Calculations on the (111) Sn₂Sc₆O surface (No. 225) (thickness t = 10.2 Å) with LDA yield a computed energy gap of 0.00 eV.
Calculations on VTa₄Ge₃ (No. 15) with r2SCAN+SOC yield a DOS within ~0.4 eV of EF of 0.481 states/eV per atom.
With r²SCAN, we obtain for the (101̄0) AlAu₂Hf surface (No. 194) (thickness t = 11.4 Å) a work function of 4.20 eV.
With rVV10, we obtain for a freestanding sheet of Mo₂SSeTe₂ (No. 8) (N = 4 layers) a cleavage energy Ecl of 0.50 J/m^2.
Calculations on NbZr₂HfS₈ (No. 12) with MS1 yield a DOS within ~0.4 eV of EF of 0.312 states/eV per atom.
Calculations on a neutral Zn vacancy in Zn2TiO4 (Fd-3m) (28-atom cell) with GGA-PBEsol (remark: doubtful: the moment doesn't fit the electron count, so bands are partly filled on this k-mesh) yield a total spin moment per cell of 1.833 Bohr magnetons and a maximum site-projected spin moment of 0.112 Bohr magnetons.
Calculations on Pt₃HfMg₂ (No. 164) with GGA-PBEsol yield a formation energy per atom of -0.91 eV atom⁻¹.
Calculations on the (110) In₂SbSe surface (No. 123) (thickness t = 8.9 Å) with GGA-PBEsol yield a specific surface energy of 0.34 J/m^2.
With r2SCAN+D3(BJ), we obtain for a Nb-on-Ti substitution (Nb(Ti)) in 1T-titanium(IV) selenide (No. 164) (1 out of 9) a DOS within ~0.4 eV of EF of 0.351 states/eV per atom.
With HSE, we obtain for neutral antisite Y on the Sr sublattice (Y(Sr)) in YMg₂Sr (No. 123) (32 atoms per supercell) a DOS within ~0.4 eV of EF of 0.768 states/eV per atom.
Calculations on a sheet of MoTe2 (P-6m2) (4 layers) with r2SCAN+rVV10 yield a cleavage energy Ecl of 0.24 J/m^2.
With GGA-PBEsol, we obtain for the (10-10) surface of La3IrNi2Zn3 (P-62m) (18.5 Å film) a work function of 2.72 eV.
Calculations on the (11-20) surface of Zr2PtPdGa2 (P-6m2) (6.7 Å film) with GGA-PBEsol yield a work function of 4.60 eV.
With LDA, we obtain for Al₂AsSb (No. 26) a computed energy gap of 0.87 eV.
Calculations on the (110) Au₃Pd₂La₃ surface (No. 63) (thickness t = 7.7 Å) with r²SCAN yield a work function of 3.08 eV.
Calculations on the (112̄0) Zr₂O surface (No. 164) (thickness t = 6.5 Å) with r2SCAN+rVV10 yield a DOS within ~0.2 eV of EF of 0.716 states/eV per atom.